Calculations on the monoclinic AlGa3N4 (010) [wurtzite (11-20)]/α-B6O (01-12) heterojunction with r²SCAN+rVV10 with HSE06 band edges yield a valence offset (film less substrate) of -1.03 eV and a conduction offset (film less substrate) of -0.10 eV.

Calculations on the tetragonal Ga2AsP (001) [zincblende (100)]/tetragonal ZnGeP2 (100) heterojunction, fit 4 with r²SCAN+rVV10 with HSE06 band edges (remark: not checked against measurements) yield a valence offset (film less substrate) of 0.21 eV and a conduction offset (film less substrate) of 0.11 eV.

With r²SCAN+rVV10, we obtain for the hexagonal BeO (10-10)/cubic Si (100) heterojunction (remark: this method missed its lab check) a valence offset (film less substrate) of -4.07 eV.

With r²SCAN+rVV10 with dielectric-dependent hybrid r²SCAN band edges, we obtain for the cubic GaP (110)/tetragonal Ga2AsP (112) [zincblende (110)] heterojunction, fit 2 (remark: not checked against measurements) a valence offset (film less substrate) of -0.36 eV and a conduction offset (film less substrate) of 0.10 eV.